Crystal & Functional & Ga-As bond length to the leaving ligand in the reactant [angstrom] & sum of Wiberg-Mayer bond orders to the leaving ligand & Relaxed force constant of the bond that breaks [N/m] & Total Bader charge of the departing ligand in the reactant complex [e] & Electronic dissociation energy to unrelaxed fragments [kJ/mol] \\
\hline
gas-phase reaction GaF3(AsH3) → GaF3 + AsH3 & PBE0-D3(BJ) & 2.570 & 0.52 & 64 & 0.22 & 111 \\